formula  system  functional  remark  equilibrium charge state (E<sub>F</sub> at the VBM of bixbyite-phase In<sub>2</sub>O<sub>3</sub>) [e]  equilibrium charge state (E<sub>F</sub> at the CBM of bixbyite-type In<sub>2</sub>O<sub>3</sub>) [e]
V_O–N complex near the a-Al<sub>2</sub>O<sub>3</sub>/bixbyite In<sub>2</sub>O<sub>3</sub>(001) interface  at a depth of 4.7 Å from interface 1 in bixbyite In<sub>2</sub>O<sub>3</sub>  HSE  one site in one model; shallow levels aren't counted  3  -1